Simulation summary

A15 Ta3Au
functional: r²SCAN
crystallographic density Dx: 17.37 g/cm3
energy relative to competing phases: 54 meV/atom
cohesive energy: 6.88 eV per atom
electronic density of states at the Fermi level N(EF): 1.47 per eV per atom

hexagonal CaHgPb (space group P6_3/mmc, no. 194)
functional: GGA-PBEsol
crystallographic density Dx: 9.24 g/cm3
energy relative to competing phases: 90 meV/atom
electronic density of states at the Fermi level N(EF): 0.60 per eV per atom

tetragonal CsAgO(110) (space group I4/mmm, no. 139), sites: 1
functional: RPA, on RPBE's structures
remark: relaxed again to a volume 11% larger than its try's
E_ads^RPA(CO): -1.13 eV

LiPd2Cu5 (space group Pbam)
functional: r²SCAN
formation enthalpy: -0.15 eV per atom

rhombohedral Ti13Co8Al9(10-11) (space group R3m, no. 160)
functional: RPBE
ΔE_H (RPBE): -0.863 eV

monoclinic Er2FeSi2(010) (space group C2/m, no. 12), slab: large
functional: RPBE
RPBE Ead(CH3): -0.06 eV

monoclinic Th5C4F (space group C2/m, no. 12)
functional: r²SCAN
volume: 19.1 Å3/atom

rutile SnO2 (space group P4_2/mnm, no. 136)
functional: the study of doping limits (r²SCAN, against HSE06's band edges)
n-type Fermi-level limit below EC: -2.518 eV
p-type Fermi-level pinning energy above the valence-band maximum: 0.58 eV

Zr2SbAs (space group R3m)
functional: r²SCAN
computed VBM–CBM gap: 0.00 eV

monoclinic PbBiVO5(11-1) (space group C2/m, no. 12)
functional: r²SCAN
valence band maximum below the vacuum level: 5.26 eV

rhombohedral NiSnO3 (space group R-3, no. 148)
functional: HSE
optical dielectric constant: 4.17
minimum optical phonon frequency at q = 0: 150 cm⁻¹
wavenumber of the highest vibrational mode at the Brillouin zone center with TO–LO splitting: 672 cm⁻¹

orthorhombic BaZn2O3 (space group Pna2_1, no. 33)
functional: r²SCAN
volume: 14.8 Å3/atom

monoclinic Li2MgSiO4 (space group Pc, no. 7)
functional: r²SCAN
formation enthalpy: -2.82 eV per atom

hydrohalite (NaCl·2H2O)
functional: r²SCAN+rVV10
magnetic moment: 0.00 μB per atom

tetragonal Tl2CdGeTe4 (space group I-42m, no. 121)
functional: r²SCAN+rVV10
crystallographic density Dx: 7.24 g/cm3
energy relative to competing phases: -14 meV/atom
cohesive energy: 2.84 eV per atom

Na4WO5 (space group P-1)
functional: r²SCAN
crystallographic density Dx: 5.02 g/cm3
energy relative to competing phases: -131 meV/atom
cohesive energy: 4.82 eV per atom